DFT results

At the r²SCAN level, LiMgCoNiGe$_{2}$ (space group Pmm2) shows a largest atomic moment of 1.29 μB, a magnetisation of 0.00 T, a size of the spin polarisation at Fermi level of 0.00 % and a lead of parallel spins over the best other order of -24 meV per magnetic atom.

According to r²SCAN, Sc$_{3}$Co$_{4}$Ag (space group Im$\bar{3}$m) has a largest atomic moment of 1.43 μB, a magnetisation of 0.00 T, a size of the spin polarisation at Fermi level of 0.00 % and a lead of parallel spins over the best other order of -4 meV per magnetic atom.

According to r²SCAN, ZnSnTcN3 (space group C222) has a largest atomic moment of 0.85 μB, a magnetisation of 0.00 T, a size of the spin polarisation at Fermi level of 9 % and a lead of parallel spins over the best other order of -53 meV per magnetic atom.

At the r²SCAN+U level, Na$_{2}$PbNiO$_{4}$ (space group P2/m) shows a largest atomic moment of 1.71 μB, a magnetisation of 0.00 T and a lead of parallel spins over the best other order of -3 meV per magnetic atom.